Simulation summary

r²SCAN predicts that rhombohedral Al8 Ca1 La3 (R3m, rhombohedral) has a L* value of 83, a colour parameter a* of -1, a yellowness (b*) of 2 and a C*ab of 2. r²SCAN gives monoclinic Hf4 P1 S5 (C2/m, monoclinic) a L* value of 66, a colour parameter a* of 1, a yellowness (b*) of 5 and a C*ab of 5. r²SCAN predicts that hexagonal Cu1 In1 Y1 (P63/mmc, hexagonal) has a L* value of 74, a colour parameter a* of 5, a yellowness (b*) of 21 and a C*ab of 21. r2SCAN+U gives quadruple perovskite Cu3Mn4ThO12 a L* value of 48, a colour parameter a* of 1, a yellowness (b*) of -9 and a C*ab of 9. r²SCAN predicts that orthorhombic Ag1 Bi3 O6 (Cmc21, orthorhombic) has a L* value of 50, a colour parameter a* of 7, a yellowness (b*) of -4 and a C*ab of 8. r²SCAN gives ScAgZn14 (Amm2) a L* value of 89, a colour parameter a* of -1, a yellowness (b*) of -2 and a C*ab of 2. r²SCAN predicts that orthorhombic La2 P1 Pd2 Pt6 (Amm2, orthorhombic) has a L* value of 80, a colour parameter a* of 1, a yellowness (b*) of 4 and a C*ab of 4. r²SCAN predicts that cubic In2 Li1 Ru1 (Fm-3m, cubic) has a L* value of 78, a colour parameter a* of 4, a yellowness (b*) of 2 and a C*ab of 4. r²SCAN predicts that tetragonal Mn5 Ti1 V4 (P4/mmm, tetragonal) has a L* value of 74, a colour parameter a* of 1, a yellowness (b*) of -1 and a C*ab of 2. r²SCAN gives tetragonal Al9 Hf1 Sc2 (P4/mmm, tetragonal) a L* value of 80, a colour parameter a* of -3, a yellowness (b*) of -1 and a C*ab of 3. r²SCAN gives tetragonal Cr1 Ru4 Ti5 (P4/mmm, tetragonal) a L* value of 81, a colour parameter a* of 0.00, a yellowness (b*) of -1 and a C*ab of 1. r²SCAN gives rhombohedral Ca2 Pt3 Sn1 (R-3m, rhombohedral) a L* value of 84, a colour parameter a* of 1, a yellowness (b*) of 5 and a C*ab of 5. r²SCAN predicts that Zr2Pd2Zn3 (C2/m) has a L* value of 78, a colour parameter a* of 0.00, a yellowness (b*) of 3 and a C*ab of 3. r²SCAN gives hexagonal Ni2 Sn1 Ta1 (P63/mmc, hexagonal) a L* value of 77, a colour parameter a* of -4, a yellowness (b*) of 2 and a C*ab of 5. r²SCAN gives tetragonal Au1 Hf1 Ir1 Zn1 (I-4m2, tetragonal) a L* value of 79, a colour parameter a* of -3, a yellowness (b*) of 3 and a C*ab of 5. r²SCAN gives orthorhombic B1 Ir2 Mg2 (Immm, orthorhombic) a L* value of 66, a colour parameter a* of 2, a yellowness (b*) of 5 and a C*ab of 6.